DFT results

With G₀W₀@r2SCAN, with spin-orbit coupling where it matters, averaged at 300 K, over all directions, we obtain for Ra2HfO4 (Pnma) an avg. m$_h$* at the G0W0 level of 8.51 mₑ.

Calculations on Th$_2$GeO$_6$ (Ccce) (start: r²SCAN, carriers: holes) with G₀W₀@r2SCAN, with spin-orbit coupling where it matters, averaged at 300 K, over all directions yield an avg. m$_h$* at the G0W0 level of 2.60 mₑ.

With G₀W₀@r2SCAN, with spin-orbit coupling where it matters, averaged at 300 K, over all directions, we obtain for SnZrSi$_2$Se$_6$ (P$\bar{3}$1c) (start: r²SCAN, carriers: holes) an avg. m$_h$* at the G0W0 level of 0.98 mₑ.

Calculations on SnSc$_2$S$_4$ (Fd$\bar{3}$m) (start: r²SCAN, carriers: holes) with G₀W₀@r2SCAN, with spin-orbit coupling where it matters, averaged at 300 K, over all directions yield an avg. m$_h$* at the G0W0 level of 0.79 mₑ.

With G₀W₀@r2SCAN, with spin-orbit coupling where it matters, averaged at 300 K, over all directions, we obtain for WSBr (F$\bar{4}$3m) an avg. m$_h$* at the G0W0 level of 14.73 mₑ.

With G₀W₀@r2SCAN, with spin-orbit coupling where it matters, averaged at 300 K, over all directions, we obtain for HgAg$_2$GeTe$_2$S$_2$ (C2) an avg. m$_h$* at the G0W0 level of 0.53 mₑ.

With G₀W₀@r2SCAN, with spin-orbit coupling where it matters, averaged at 300 K, over all directions, we obtain for SnTi$_2$ZrRa$_4$O$_{12}$ (R$\bar{3}$m) (start: r²SCAN, carriers: holes) an avg. m$_h$* at the G0W0 level of 1.02 mₑ.

Calculations on rutile GeO2 (P42/mnm) with G₀W₀@r2SCAN, with spin-orbit coupling where it matters, averaged at 300 K, over all directions yield an avg. m$_h$* at the G0W0 level of 1.43 mₑ.